Calculated properties

Within MS1, Sr$_{3}$SiO in No. 74 is found to have a heat of formation of -1.35 eV per atom.